{"compound": "Sc2LiGeSi", "space_group": "Cmmm", "method": "PBE", "cell volume per atom [Å³/atom]": 18.4}